Calculated properties

formula; symmetry; theory; result; experiment
HO2Rh; R3m, no. 160; r2SCAN+rVV10; "density 6.15 g/cm3; crystal binding energy relative to isolated atoms 4.47 eV per atom"; -
BaO4S; I-42m, no. 121; GGA-PBE; "density 3.76 g/cm3; energy relative to the most stable decomposition products 17 meV/atom; crystal binding energy relative to isolated atoms 5.12 eV per atom"; "BaO4S (Pnma): cohesive energy 2929 kJ/mol (298.15 K, enthalpy of atomisation at 298 K); BaO4S (rhombic, Pnma): density 4.5 g/cm³"